At the SCAN, Reuss's bound, as under hydrostatic pressure level, potassium lead chloride (P21/c) (remark: it relaxed far from the starting structure) shows a bulk modulus of 24 GPa. According to revPBE+D3, molybdenum has a bulk modulus of 286 GPa. When it is measured, the bulk modulus is 261 GPa (293 K).